{"compound": "orthorhombic silver zinc silicide Ag6ZnSi", "space_group": "No. 25", "method": "DFT (PBE)", "longest distance from Zn to its first shell of neighbours [Å]": 3.019}
{"compound": "BN", "system": "2D sheet, +2.4% uniaxial strain along the shortest lattice vector", "method": "HSEsol", "computed smallest direct gap [eV]": 5.987}